First-principles data

GeSi5N8 (space group I-4)
functional: LDA
calculated lowest direct bandgap: 3.841 eV